Computed values

Electron transport in Sr4CaO5 (I4/m) was studied in r²SCAN with spin–orbit coupling, where its (S²σ/τ)_max at T = 300 K equals 11 ×10¹⁰ W/(m K² s), its (S²σ/τ)_max at T = 600 K equals 30 ×10¹⁰ W/(m K² s) and its (S²σ/τ)_max at T = 900 K equals 51 ×10¹⁰ W/(m K² s). Electron transport in Cs2(N3)Br (P4/mbm) was studied in r²SCAN with spin–orbit coupling, where its (S²σ/τ)_max at T = 300 K equals 5.1 ×10¹⁰ W/(m K² s), its (S²σ/τ)_max at T = 600 K equals 17 ×10¹⁰ W/(m K² s) and its (S²σ/τ)_max at T = 900 K equals 31 ×10¹⁰ W/(m K² s). Within HSE06 with spin–orbit coupling, hole carriers in Sr5As2P6 (C2/m) is found to have a (S²σ/τ)_max at T = 300 K of 8.8 ×10¹⁰ W/(m K² s), a (S²σ/τ)_max at T = 600 K of 23 ×10¹⁰ W/(m K² s) and a (S²σ/τ)_max at T = 900 K of 31 ×10¹⁰ W/(m K² s). Electron transport in InAsS3 (Cmc21) was studied in r²SCAN with spin–orbit coupling (remark: The undoped crystal's own electrons and holes change the coefficient by 10 μV/K or more up to 10¹⁸ per cm³ at 900 K, and the second set's often at heavier doping and lower temperature too. Those values hang on the gap, and on giving electrons and holes the same relaxation time. r2SCAN usually makes a gap too narrow. HSE06 gives these bands a gap of 1.48 eV), where its maximum PF/τ at 600 K with a Seebeck coefficient of at least 100 μV/K in magnitude equals 20 ×10¹⁰ W/(m K² s). Holes in YS2 (C2/m) was studied in HSE06 with spin–orbit coupling, where its (S²σ/τ)_max at T = 300 K equals 11 ×10¹⁰ W/(m K² s), its (S²σ/τ)_max at T = 600 K equals 35 ×10¹⁰ W/(m K² s) and its (S²σ/τ)_max at T = 900 K equals 58 ×10¹⁰ W/(m K² s). Electron transport in xenotime-type scandium arsenate was studied in HSE06 with spin–orbit coupling, where its (S²σ/τ)_max at T = 300 K equals 5.7 ×10¹⁰ W/(m K² s), its (S²σ/τ)_max at T = 600 K equals 19 ×10¹⁰ W/(m K² s) and its (S²σ/τ)_max at T = 900 K equals 35 ×10¹⁰ W/(m K² s). Hole carriers in CuTaO3 (C2/m) was studied in r²SCAN with spin–orbit coupling (remark: The undoped crystal's own electrons and holes change the coefficient by 10 μV/K or more up to 10¹⁸ per cm³ at 900 K, and the second set's often at heavier doping and lower temperature too. Those values hang on the gap, and on giving electrons and holes the same relaxation time. r2SCAN usually makes a gap too narrow. HSE06 gives these bands a gap of 2.84 eV; The holes are so heavy that they may hop rather than move in bands, which the calculation assumes), where its (S²σ/τ)_max at T = 300 K equals 4.7 ×10¹⁰ W/(m K² s), its (S²σ/τ)_max at T = 600 K equals 5.2 ×10¹⁰ W/(m K² s) and its (S²σ/τ)_max at T = 900 K equals 4.8 ×10¹⁰ W/(m K² s). Within r²SCAN with spin–orbit coupling, hole carriers in Cs2Pd3Se4 (Fmmm) (remark: The undoped crystal's own electrons and holes change the coefficient by 10 μV/K or more up to 10¹⁸ per cm³ at 900 K, and the second set's often at heavier doping and lower temperature too. Those values hang on the gap, and on giving electrons and holes the same relaxation time. r2SCAN usually makes a gap too narrow. HSE06 gives these bands a gap of 1.80 eV) is found to have a (S²σ/τ)_max at T = 300 K of 12 ×10¹⁰ W/(m K² s), a (S²σ/τ)_max at T = 600 K of 16 ×10¹⁰ W/(m K² s) and a (S²σ/τ)_max at T = 900 K of 16 ×10¹⁰ W/(m K² s). Within r²SCAN with spin–orbit coupling, hole carriers in Ca6Si2NF (Fm-3m) (remark: The undoped crystal's own electrons and holes change the coefficient by 10 μV/K or more up to 10¹⁸ per cm³ at 600 K and up to 10¹⁹ at 900 K, and the second set's often at heavier doping and lower temperature too. Those values hang on the gap, and on giving electrons and holes the same relaxation time. r2SCAN usually makes a gap too narrow. HSE06 gives these bands a gap of 0.66 eV) is found to have a (S²σ/τ)_max at T = 300 K of 9.8 ×10¹⁰ W/(m K² s), a (S²σ/τ)_max at T = 600 K of 27 ×10¹⁰ W/(m K² s) and a (S²σ/τ)_max at T = 900 K of 49 ×10¹⁰ W/(m K² s). Within r²SCAN with spin–orbit coupling, holes in BiSiTe3 (R-3) (remark: The undoped crystal's own electrons and holes change the coefficient by 10 μV/K or more up to 10¹⁹ per cm³ at 600 K and up to 10¹⁹ at 900 K, and the second set's often at heavier doping and lower temperature too. Those values, of which some even have their sign reversed, hang on the gap, and on giving electrons and holes the same relaxation time. r2SCAN usually makes a gap too narrow. HSE06 gives these bands a gap of 0.39 eV) is found to have a maximum PF/τ at 300 K with a Seebeck coefficient of at least 100 μV/K in magnitude of 5.0 ×10¹⁰ W/(m K² s). Within r²SCAN with spin–orbit coupling, hole carriers in BaSrYNbO6 (P-1) is found to have a (S²σ/τ)_max at T = 300 K of 24 ×10¹⁰ W/(m K² s), a (S²σ/τ)_max at T = 600 K of 30 ×10¹⁰ W/(m K² s) and a (S²σ/τ)_max at T = 900 K of 33 ×10¹⁰ W/(m K² s). Electron transport in Cd(C4H3N2Cl)2(SCN)2 (P-1) was studied in r²SCAN with spin–orbit coupling, where its (S²σ/τ)_max at T = 300 K equals 6.0 ×10¹⁰ W/(m K² s), its (S²σ/τ)_max at T = 600 K equals 10 ×10¹⁰ W/(m K² s) and its (S²σ/τ)_max at T = 900 K equals 12 ×10¹⁰ W/(m K² s).